Computed values

According to HSE, an interface-adjacent O vacancy in the SiO₂/4H-SiC(1-100) heterostructure (layer: amorphous SiO₂, distance from interface 1: 2.0 Å, bonded atoms: 2 Si) (remark: one site in one model; one charge is only metastable; this method missed its lab check) has a vertical charge transition level (charge +2 to +1) above the valence-band maximum of 4H-SiC of 2.12 eV, a relaxation energy after the vertical transition from charge +2 to +1 of 2.20 eV and an offset ΔQ of the potential energy minima in the configuration coordinate diagram, +2/+1 of 6.6 amu^½ Å.